When FeGeMoO6 (No. 102) is calculated with r2SCAN+U, the energy separation to the next valence band of the same spin is 0.00 eV. When IrRbHCl6 (No. 6) is calculated with r2SCAN+rVV10, the energy separation to the next valence band of the same spin is 0.02 eV. When V4Cr2O13 (No. 14) is calculated with r2SCAN+U, the energy separation to the next valence band of the same spin is 0.01 eV. When CaFe2Sb2P6O24 (No. 148) is calculated with r2SCAN+U, the energy separation to the next valence band of the same spin is 0.00 eV.